First-principles data

- amorphous ternary oxide containing gallium and zinc in a mole ratio of 1 to 2, Zn atom (bonded to 5 O; 3.76 Å from the defect) at an O vacancy holding one H (charge -1; as H on metal; the missing O was bonded to 1 Ga and 3 Zn; nearest metals Zn at 1.8 Å, Zn at 1.9 Å, Ga at 2.3 Å, Zn at 2.4 Å and Zn at 3.3 Å): LAK on r²SCAN geometries (remark: such values missed their lab check; a learned potential made the glass; metals trap two of the electrons, and in HSE06 such forms are almost never as stable as charge +1; includes a lasting rearrangement of the glass) C_Q(⁶⁷Zn) -12.3 MHz
- amorphous ternary oxide containing gallium and zinc in a mole ratio of 1 to 5, Zn atom (bonded to 4 O; 3.64 Å from the defect) at interstitial H (charge -1; as H on metal; nearest metals Zn at 1.6 Å, Zn at 1.8 Å, Zn at 3.0 Å, Zn at 3.0 Å and Zn at 3.2 Å): HSE06 on r²SCAN geometries (remark: such values missed their lab check; a learned potential made the glass; usually not the lowest form at this charge) C_Q(⁶⁷Zn) 6.4 MHz
- amorphous In-Zn oxide (In:Zn = 1:2), Zn atom (bonded to 4 O; 2.99 Å from the defect) at an O vacancy holding two H (charge 0; as two H on metals; the missing O was bonded to 1 In and 3 Zn; nearest metals Zn at 1.8 Å, In at 1.8 Å, Zn at 2.2 Å, Zn at 2.7 Å and In at 3.2 Å): LAK on r²SCAN geometries (remark: such values missed their lab check; a learned potential made the glass) C_Q(⁶⁷Zn) -12.9 MHz
- amorphous 1:3:6 indium-gallium-zinc oxide, Zn atom (bonded to 4 O; 2.84 Å from the defect) at interstitial H (charge -1; as H on metal; nearest metals Zn at 1.6 Å, Zn at 1.7 Å, Zn at 2.8 Å, Zn at 2.8 Å and Ga at 2.9 Å): HSE06 on r²SCAN geometries (remark: such values missed their lab check; a learned potential made the glass; usually not the lowest form at this charge; includes a lasting rearrangement of the glass) C_Q(⁶⁷Zn) 13.6 MHz
- amorphous ternary oxide containing indium and zinc in a mole ratio of 1 to 5, Zn atom (bonded to 4 O at 1.93 to 2.05 Å), melt-quench model no. 5, without defects: HSE06 on r²SCAN geometries (remark: such values missed their lab check; a learned potential made the glass) C_Q(⁶⁷Zn) 13.7 MHz
- amorphous 2:1:2 indium-gallium-zinc oxide, Zn atom (bonded to 4 O at 1.91 to 2.02 Å) (the highest in coupling of 3 such), melt-quench model no. 6, without defects: r2SCAN meta-GGA (remark: such values missed their lab check; a learned potential made the glass) C_Q(⁶⁷Zn) 17.7 MHz, electric field gradient asymmetry parameter 0.54
- amorphous ternary oxide containing gallium and zinc in a mole ratio of 2 to 1, Zn atom (neighbours O at 1.95, 1.96 and 2.10 Å; H at 1.64 Å; nearest metal Ga at 2.91 Å; 1.64 Å from the defect) at an O vacancy holding one H (charge +1; as H on metal; the missing O was bonded to 2 Ga and 1 Zn; nearest metals Ga at 1.6 Å, Zn at 1.9 Å, Ga at 2.1 Å, Zn at 3.4 Å and Zn at 3.7 Å): HSE06 on r²SCAN geometries (remark: such values missed their lab check; a learned potential made the glass) C_Q(⁶⁷Zn) 21.3 MHz, electric field gradient asymmetry parameter 0.32
- amorphous ternary oxide containing gallium and zinc in a mole ratio of 1 to 1, Zn atom (bonded to 4 O; 2.92 Å from the defect) at interstitial H (charge -1; as H on metal; nearest metals Ga at 1.5 Å, Zn at 2.8 Å, Zn at 2.9 Å, Ga at 3.1 Å and Ga at 3.2 Å): LAK on r²SCAN geometries (remark: such values missed their lab check; a learned potential made the glass; usually not the lowest form at this charge) C_Q(⁶⁷Zn) -21.3 MHz
- amorphous 5:1:6 indium-gallium-zinc oxide, Zn atom (bonded to 4 O; 2.79 Å from the defect) at an O vacancy with one H 2.7 Å away (charge -1; as H on metal; the missing O was bonded to 2 In and 2 Zn; the metals nearest to the vacant site are In at 1.7 Å, Zn at 1.9 Å, In at 2.0 Å, Zn at 2.7 Å and Ga at 3.6 Å): HSE06 on r²SCAN geometries (remark: such values missed their lab check; a learned potential made the glass; it may ionize in a larger cell; metals trap two of the electrons, and in HSE06 such forms are almost never as stable as charge +1) C_Q(⁶⁷Zn) -26.5 MHz
- amorphous In-Zn oxide (In:Zn = 1:3), Zn atom (bonded to 4 O; 3.19 Å from the defect) at an O vacancy holding one H (charge +1; as H on metal; the missing O was bonded to 2 In and 2 Zn; nearest metals Zn at 1.9 Å, Zn at 2.2 Å, In at 2.4 Å, In at 2.4 Å and Zn at 3.1 Å): HSE06 on r²SCAN geometries (remark: such values missed their lab check; a learned potential made the glass) C_Q(⁶⁷Zn) 22.6 MHz
- amorphous InGaZnO4, Zn atom (neighbours O at 1.99, 2.03, 2.06 and 2.08 Å; H at 1.73 Å; nearest metal In at 2.93 Å; 1.73 Å from the defect) at an O vacancy with one H 2.7 Å away (charge -1; as H on metal; the missing O was bonded to 1 In and 2 Zn; the metals nearest to the vacant site are Zn at 1.2 Å, Zn at 1.8 Å, In at 2.3 Å, Ga at 2.9 Å and Ga at 2.9 Å): r2SCAN meta-GGA (remark: such values missed their lab check; a learned potential made the glass; metals trap two of the electrons, and in HSE06 such forms are almost never as stable as charge +1) C_Q(⁶⁷Zn) 19.4 MHz, electric field gradient asymmetry parameter 0.58
- amorphous In-Ga-Zn oxide (In:Ga:Zn = 2:1:3), Zn atom (bonded to 4 O; 3.78 Å from the defect) at an O vacancy holding one H (charge -1; as H on metal; the missing O was bonded to 2 In, 1 Ga and 1 Zn; nearest metals In at 2.0 Å, In at 2.2 Å, Zn at 2.5 Å, Ga at 3.0 Å and Zn at 3.1 Å): r2SCAN meta-GGA (remark: such values missed their lab check; a learned potential made the glass; metals trap two of the electrons, and in HSE06 such forms are almost never as stable as charge +1) C_Q(⁶⁷Zn) 19.5 MHz, electric field gradient asymmetry parameter 0.81